1. gaseous C3F8, name: octafluoropropane: binary-encounter-Bethe (BEB) theory on G0W0 levels//ωB97X-D3(BJ) (remark: this method missed its lab check) total electron-impact ionization cross section at the peak 13.2 Å²
2. gaseous Si(NCO)2, name: bis(isocyanato)silicon: binary-encounter-Bethe (BEB) theory on G0W0 levels//ωB97X-D3(BJ) (remark: this method missed its lab check) total electron-impact ionization cross section at the peak 12.1 Å²
3. gaseous CH2FCl, name: chlorofluoromethane: binary-encounter-Bethe (BEB) theory on G0W0 levels//ωB97X-D3(BJ) (remark: this method missed its lab check) total electron-impact ionization cross section at the peak 6.91 Å²
4. gaseous Hf(OMe)4(py), name: tetramethoxo(pyridine)hafnium: binary-encounter-Bethe (BEB) theory on G0W0 levels//ωB97X-D3(BJ) (remark: not checked against measurements) total electron-impact ionization cross section at the peak 38.5 Å², incident electron energy at maximum ionization cross section 78 eV